Computed values

compound & space group & case & theory & remark & result \\
\hline
LaCrCl3F3 & Fmm2 & - & r2SCAN+rVV10 & doubtful & reciprocal of the direction-averaged inverse hole effective mass 3.115 m0 \\
PbSn$_3$Se$_4$ & Pm & - & SOGGA & - & reciprocal of the direction-averaged inverse hole effective mass 0.107 m0 \\
ZnAlGaSiAs$_4$ & I$\bar{4}$ & - & DFT (LDA) & - & reciprocal of the direction-averaged inverse hole effective mass 0.176 m0; Hill shear modulus 45.56 GPa; Hill Young's modulus E$_H$ 114.0 GPa; ω$_{max}$(Γ) of the simulation cell 388.2 cm-1; excess enthalpy over a mechanical mixture of I$\bar{4}$2m ZnGa$_2$SiAs$_4$ and I$\bar{4}$2m ZnAl$_2$SiAs$_4$ 1.009 meV/atom; Poisson's ratio from the Hill-averaged bulk and shear moduli 0.252 \\
Ca2HgI4 & R-3m & - & DFT (LDA) & - & reciprocal of the direction-averaged inverse hole effective mass 0.649 m0; Hill shear modulus 8.48 GPa; Hill Young's modulus E$_H$ 21.53 GPa; C$_{11}$ 32.33 GPa; C$_{12}$ 9.15 GPa \\
Si$_2$OSe$_3$ & C2/m & - & r2SCAN+D3(BJ) & - & reciprocal of the direction-averaged inverse hole effective mass 1.724 m0 \\
BaSr3Sn2O8 & Cm & - & DFT-PBEsol & doubtful & reciprocal of the direction-averaged inverse hole effective mass 4.648 m0 \\
Mg2MnI6 & P-31m & - & r2SCAN+rVV10 & doubtful & reciprocal of the direction-averaged inverse hole effective mass 1.111 m0 \\
La2OSe2 & Cmc21 & - & DFT (LDA) & doubtful & reciprocal of the direction-averaged inverse hole effective mass 0.877 m0 \\
CaSn$_2$Br$_6$ & C2/m & sheet, 1-layer & DFT (LDA) & - & reciprocal of the direction-averaged inverse hole effective mass 2.035 m0 \\
Zr$_2$NbVO$_8$F$_2$ & Cm & - & mTASK & doubtful & reciprocal of the direction-averaged inverse hole effective mass 6.722 m0 \\
ZrS$_2$ & R$\bar{3}$m & - & DFT (LDA) & - & reciprocal of the direction-averaged inverse hole effective mass 0.649 m0 \\
CdAt$_2$ & R$\bar{3}$m & - & LAK & - & reciprocal of the direction-averaged inverse hole effective mass 0.730 m0 \\
MgZn3S2Se2 & Pm & - & DFT-PBEsol & - & reciprocal of the direction-averaged inverse hole effective mass 0.408 m0; Hill shear modulus 25.04 GPa; Hill Young's modulus E$_H$ 66.61 GPa; Poisson's ratio from the Hill-averaged bulk and shear moduli 0.330; polycrystalline longitudinal elastic wave velocity v$_l$ 4.816 km/s; polycrystalline shear wave velocity 2.426 km/s \\
Ba2Bi2LiAgS2Se4 & Amm2 & - & DFT-r2SCAN & - & reciprocal of the direction-averaged inverse hole effective mass 0.407 m0; excess enthalpy over a mechanical mixture of Cmcm BaBiLiSSe$_2$ and Cmcm BaBiAgSSe$_2$ -1.524 meV/atom \\
SnTiHfS₆ & Cm & - & DFT (LDA) & - & reciprocal of the direction-averaged inverse hole effective mass 0.854 m0 \\
Mg$_2$AlGa$_3$O$_8$ & Cm & - & DFT-r2SCAN & - & reciprocal of the direction-averaged inverse hole effective mass 2.199 m0; ω$_{max}$(Γ) of the simulation cell 735.0 cm-1; excess enthalpy over a mechanical mixture of R3m MgAl$_2$O$_4$ and R3m MgGa$_2$O$_4$ -4.203 meV/atom \\